Simulation summary

Within vdW-DF-cx, Sc4PtCu2Ga (space group R-3m, #166) is found to have a density of states within about 0.2 eV of the Fermi level of 0.739 states/eV per atom.
Within AM05, Cu3BiSe4 (space group I-42m, #121) is found to have a density of states within about 0.2 eV of the Fermi level of 0.614 states/eV per atom.
Within DFT (PBEsol), MgAuZn2Ge (space group I4mm, #107) is found to have a density of states within about 0.2 eV of the Fermi level of 0.306 states/eV per atom.
Within DFT (r2SCAN), Sc5Ga4 (space group C2/m, #12) (constrained to the Sc5Pb4 lattice) is found to have a density of states within about 0.2 eV of the Fermi level of 0.910 states/eV per atom.
Within revTPSS, Ag3Sn (space group P63/mmc, #194) is found to have a density of states within about 0.2 eV of the Fermi level of 0.269 states/eV per atom.
TiRu2Ni (space group P4/mmm, #123) was studied in WC, where its density of states within about 0.2 eV of the Fermi level equals 1.000 states/eV per atom and its mean Fermi velocity equals 3.863 10⁵ m/s.
Within OFR2, Fe2Pd7 (space group P-31m) (on the lattice of Fe2Ni7) is found to have a density of states within about 0.2 eV of the Fermi level of 0.852 states/eV per atom, a spin polarisation near the Fermi level of -19.34 % and a largest spin moment on one atom of 2.710 μB.
Within DFT (PBEsol), Nb4W2CoNi (space group R-3m) (+2% biaxial strain in the (0001) plane) is found to have a density of states within about 0.2 eV of the Fermi level of 0.892 states/eV per atom, a spin polarisation near the Fermi level of 17.04 %, a largest spin moment on one atom of 1.070 μB, an energy relative to the unstrained cell of 12.49 meV/atom and a mean in-plane stress, positive in tension of 6.802 GPa.
Within BEEF-vdW, MoMn2Ga (space group Fm-3m) (remark: doubtful) is found to have a density of states within about 0.2 eV of the Fermi level of 0.929 states/eV per atom, a mean Fermi velocity of 2.124 10⁵ m/s, a spin polarisation near the Fermi level of -1.93 % and a largest spin moment on one atom of 2.852 μB.
Ti3Co2Au3 (space group P-62m, #189) (+3.38% shear deformation between [11-20] and [0001]) was studied in DFT (PBEsol), where its density of states within about 0.2 eV of the Fermi level equals 0.757 states/eV per atom, its energy relative to the unstrained cell equals 3.259 meV/atom and its shear stress equals 2.115 GPa.
Within optB86b-vdW, white tin (Sn) (+4.5% shear deformation between [110] and [001]) is found to have a density of states within about 0.2 eV of the Fermi level of 0.492 states/eV per atom, a mean Fermi velocity of 12.36 10⁵ m/s, an energy relative to the unstrained cell of 2.947 meV/atom and a shear stress of 0.852 GPa.
LaSi4C4 (space group P-6m2, #187) was studied in DFT (r2SCAN), where its density of states within about 0.2 eV of the Fermi level equals 0.331 states/eV per atom.